Computed values

At the r2SCAN+rVV10 level, the reaction Si-Si + H2S → Si-SH + H-Si of one molecule with one Si-Si bond in H12Si108 model of a-Si:H with 10% H (at one 2.29 Å bond picked as typical, with the attacked Si bonded to 1 H and 3 Si, and the leaving Si to 4 Si at angles of 103°, 113° and 123° to the bond, before the molecule comes) (remark: a learned potential made the glass) shows a Bader charge on Si at the site of attack of 0.36 e and a Bader charge q(Si) of the leaving atom of -0.02 e.